rVV10 run on ordered ScBr2I0.5Cl0.5 (Cm) finished: hole effective mass (harmonic mean over directions) = 1.030 mₑ, Hill shear modulus = 8.62 GPa, Hill-averaged Young's modulus = 22.17 GPa, ω_max(Γ) of the simulation cell = 295.3 cm-1, alloy formation enthalpy from the C2/m parent compounds ScBr2I and ScBr2Cl = 2.673 meV atom⁻¹, VRH Poisson's ratio = 0.286
HLE17 run on LiIn3Sb2Te2 (P-4m2) finished: hole effective mass (harmonic mean over directions) = 0.164 mₑ
revTPSS run on RbTlTe (R3m) finished: hole effective mass (harmonic mean over directions) = 0.738 mₑ
TM run on NaRa2O6Cl (Fm-3m) (remark: doubtful) finished: hole effective mass (harmonic mean over directions) = 2.861 mₑ
PBEsol+U run on titanium orthosilicate (Pnc2) finished: hole effective mass (harmonic mean over directions) = 1.426 mₑ
DFT-LDA run on HgAl2Se2 (R-3m) (remark: doubtful: it relaxed to a cell whose proportions differ from the given one's by over 8%) finished: hole effective mass (harmonic mean over directions) = 0.296 mₑ
DFT-LDA run on Li4AuCl3 (Pm-3m) finished: hole effective mass (harmonic mean over directions) = 0.823 mₑ
r2SCAN+SOC run on ordered In0.5Ga0.5Se0.25S0.75 (Pm) finished: hole effective mass (harmonic mean over directions) = 0.730 mₑ, alloy formation enthalpy from the P21/m parent compounds InGaS2 and InGaSe2 = 7.095 meV atom⁻¹
DFT-LDA run on ordered Mg0.25Cd0.75Te0.75Se0.25 (Pm) finished: hole effective mass (harmonic mean over directions) = 0.240 mₑ
TASK run on ordered In0.2Al0.8Sb0.8As0.2 (R3m) finished: hole effective mass (harmonic mean over directions) = 0.235 mₑ
BLYP run on LuZnAsO (R-3m) finished: hole effective mass (harmonic mean over directions) = 0.324 mₑ
GGA-PBEsol run on TiMnRhSi (F-43m) finished: hole effective mass (harmonic mean over directions) = 0.324 mₑ, Hill shear modulus = 122.9 GPa, Hill-averaged Young's modulus = 315.4 GPa, elastic stiffness c11 = 429.3 GPa, elastic stiffness c12 = 148.9 GPa
PBEsol+SOC run on KLi2P (R3m) (remark: doubtful) finished: hole effective mass (harmonic mean over directions) = 0.585 mₑ
rSCAN run on LiTiRhSi (F-43m) (remark: doubtful) finished: hole effective mass (harmonic mean over directions) = 1.069 mₑ
r2SCAN meta-GGA run on NaIn2GaBr4 (P2/m) finished: hole effective mass (harmonic mean over directions) = 0.300 mₑ
MS0 run on Cs2LiAg3F6 (C2) (remark: doubtful) finished: hole effective mass (harmonic mean over directions) = 3.392 mₑ